Simulation summary

## wurtzite silicon carbide(10-10) slab, 10.7 Å film with H-terminated surfaces
optB88-vdW results
remark: doubtful: it includes the strain energy of another functional's geometry
surface energy referenced to the bulk and molecular H2: 0.090 J m⁻²

## 2H-Si0.5Ge0.5(11-20) slab, 5.9 Å film with H-terminated surfaces
r²SCAN results
remark: doubtful: it includes the strain energy of another functional's geometry
surface energy referenced to the bulk and molecular H2: 0.241 J m⁻²

## diamond cubic Si (Fd-3m), (001) surface, 6.8 Å film, hydrogen-capped
LDA results
surface energy referenced to the bulk and molecular H2: 0.352 J m⁻²

## zinc-blende SnC (F-43m), (110) surface, 5.3 Å film, hydrogen-capped
PBE+D3 results
remark: doubtful: it includes the strain energy of another functional's geometry
surface energy referenced to the bulk and molecular H2: -0.118 J m⁻²